Calculations on AsAlNSb (P3m1) (using the InAlNSb cell parameters) with PET-OMAD-S (machine-learned potential) (remark: without LO-TO splitting) yield a highest-frequency Γ mode without LO–TO splitting of 623 1/cm.